First-principles data

monoclinic cadmium bismuth phosphide CdBiP in C2
functional: PET-MAD-S 1.6 (machine-learned potential)
volume: 28.3 Å³/atom

Ti2N in P-3m1, +1.2% shear strain between [11-20] and [1-100]
functional: GFN1-xTB (tight binding)
lowest optical phonon at the zone centre (negative if imaginary): 173.3 cm⁻¹